Simulation summary

Within HSE06 hybrid DFT, a neutral Ga-on-Y antisite in Mg3Y3Cu2Ga (P31m) (27-atom cell) is found to have a density of states N(E) averaged over approximately EF ± 0.4 eV of 0.532 states/eV per atom. Within DFT (PBEsol), Ni substituting for Ru in Nb5Mn4Ru (P4/mmm) (1 in 4) is found to have a density of states N(E) averaged over approximately EF ± 0.4 eV of 0.686 states/eV per atom, a spin polarisation of the electronic states near the Fermi level of -0.05 %, a cell spin magnetic moment of 0.181 Bohr magnetons and a max. atomic spin moment ms of 0.073 Bohr magnetons.